Ca3Mg4La [P4/mmm, No. 123], (110) face, 13.8 Å thick by DFT-r2SCAN (remark: doubtful) => density of states N(E) averaged over approximately EF ± 0.2 eV 1.006 states/eV per atom
RhNiCuGa [F-43m, No. 216], (110) face, 10.2 Å thick by HISS => density of states N(E) averaged over approximately EF ± 0.2 eV 0.244 states/eV per atom